formula; space group; functional; lattice constant a [Å]; lattice constant b [Å]; lattice constant c [Å]; density [g/cm³]; mean distance to the nearest neighbour [Å]; β of the conventional cell [°]; lab value
TaAlO4; P2/c, no. 13; PBE; 4.564; 5.518; 4.932; 7.274; 1.919; 91.15; TaAlO4 (alumotantite, Pbcn): density = 7.47 g/cm³